Sr4Zn2GaSi5 (P-6m2) / r2SCAN / optical absorption per unit volume of a small spherical particle in water between 400 and 700 nm: 13 μm²/μm³ / optical absorption per unit volume of a small spherical particle in water between 700 and 1350 nm: 8.9 μm²/μm³
orthorhombic B6 Os1 Yb2 (Pbam) / r2SCAN / mean atomic volume: 10.4 Å³/atom